Calculations on Cu substituting for Ni at the Σ5 (210)[001] symmetric tilt grain boundary in fluorite NiSi<sub>2</sub> (Γ = 1/1.30 atoms/nm²) with RPBE (remark: not checked against measurements) yield a minimum segregation energy over all sites, relative to a substitutional site in bulk NiSi<sub>2</sub> (negative if bound) of -1.03 eV.
With RPBE, we obtain for NiSi<sub>2</sub>(111) (Si-terminated)/3C-SiC(111) (Si-terminated) CSL interface with Cl in place of Ni (one impurity atom per 1.13 nm², near-coincidence match of 9:13 surface cells, in-plane rotation 13.9°, misfit accommodated by straining SiC 2.9% and 2.9%) (remark: not checked against measurements; an idealized interface, with no sites tried inside the SiC; the solute relaxes over 1 Å off that site) a minimum segregation energy over all sites, relative to a substitutional site in bulk NiSi<sub>2</sub> (negative if bound) of -2.49 eV.